At the LDA level, the (1 1 0) Al2GeSe surface (I-42d) (8.1 Å film) shows an electron affinity of 4.37 eV.
At the MS0 level, the (1 1 0) ordered Ba0.5Sr0.5Te surface (P4/mmm) (6.8 Å film) shows an electron affinity of 2.14 eV.
According to HSE06, the (1 0 0) PbClI surface (P4/nmm) (7.1 Å film) has an electron affinity of 3.95 eV.
According to r2SCAN, a (11-20)-cut slab of ordered Cs1.5Rb1.5Bi (about 10 Å thick, with Na for the outermost Cs) has an electron affinity of 2.15 eV.
At the rMS-RPBEl level, a 2D form of PtNiS4 (P2/m) (1 layer) shows an electron affinity of 5.19 eV.
At the HSE06+D3 level, a sheet of HfPtS3Se (Pm) (2 layers) (remark: doubtful) shows an electron affinity of 5.24 eV.
According to GAM, the (1 0 0) K2CaBr4 surface (C2/m) (12.2 Å film) has an electron affinity of 1.92 eV.
According to LDA, the (1 0 0) YSc4N5 surface (I4/m) (7.2 Å film) has an electron affinity of 3.27 eV.
At the HISS level, the (100) surface of In2Al3P2As3 (C2) (13.6 Å film) shows an electron affinity of 3.24 eV.
According to LDA, a 2D form of In4Ga2Te3Se3 (Cm) (2 layers) (remark: doubtful) has an electron affinity of 4.34 eV.
According to HSE06, the (11-20) surface of SrNiTeO6 (P312) (10.0 Å film) (remark: doubtful: the cells may be in different spin or electronic states, so their differences needn't come from the stated change) has an electron affinity of 5.33 eV.
According to HSE06, the (1 1 0) half-Heusler ScNiSb surface (6.4 Å film) (remark: doubtful: the run may have ended in a false, metastable or unconverged electronic or spin state) has an electron affinity of 3.72 eV.
At the SCAN+rVV10 level, the (11-20) ordered ZnSe0.6Te0.4 surface (R3m) (8.2 Å film) shows an electron affinity of 3.63 eV.
According to HSE06, the (0 1 0) KTlCu2Cl4 surface (I222) (11.0 Å film) has an electron affinity of 2.63 eV.
According to HSE06, the (1 0 0) Sr2GeO4 surface (P21/m) (10.8 Å film) has an electron affinity of 2.05 eV.
At the HSEsol level, the (0 1 0) Cd3Hg2Se2Te3 surface (Cm) (9.0 Å film) shows an electron affinity of 4.13 eV.
According to r2SCAN, the (1 0 1) PdTl2Br2Cl4 surface (I4/mmm) (11.3 Å film) has an electron affinity of 5.98 eV.
According to r2SCAN+rVV10, a 2D form of ordered WSe0.5Te1.5 (Cm) (3 layers) (remark: doubtful) has an electron affinity of 3.56 eV.
According to rVV10, a 2D form of BiSeBr (P3m1) (1 layer) (remark: doubtful) has an electron affinity of 4.78 eV.
At the PBEsol level, Te substituting for S (site 1 of 3) in a sheet of Pt2S3Se (8.33% Te) (remark: doubtful) shows an electron affinity of 4.37 eV.
According to PBEsol, a 2D form of Sr2ZnO2I2 (I4/mmm) (2 layers) has an electron affinity of 3.74 eV.
At the r2SCAN level, the (0 1 0) Cd3SeTe2 surface (Cc) (6.7 Å film) shows an electron affinity of 3.73 eV.
At the HSE06 level, the (110) surface of LiScPdSn (F-43m) (4.6 Å film) shows an electron affinity of 2.65 eV.
At the PBEsol level, the (11-20) SrCaAg2As2 surface (P-3m1) (4.5 Å film) shows an electron affinity of 3.34 eV.